| Crystal | Symmetry | Method | Result | measured |
|---|---|---|---|---|
| tellurium(I) iodide (TeI) | R-3m, #166 | optB86b-vdW | density 5.80 g/cm³; energy above competing phases -1 meV/atom | TeI (β, C2/m): density 5.57 g/cm³ (single crystal, observed density, direct density measurement) |
| OsBe2Si | F-43m | HSE06 hybrid DFT | net magnetic moment 0.0 μB per atom | - |